[PET-OMAD-S (machine-learned potential)] In8PN3As4 (space group R3m): polycrystalline transverse sound velocity = 2.033 km s⁻¹, θ_D^el = 240.1 K